DFT results

GGA-PBEsol predicts that TiIr2Al8 in Immm has a formation energy of -0.59 eV per atom.
optPBE-vdW predicts that hexagonal Cd2Yb in P6_3/mmc, No. 194 (remark: doubtful: it includes the strain energy of another functional's geometry) has a formation energy of -0.35 eV per atom.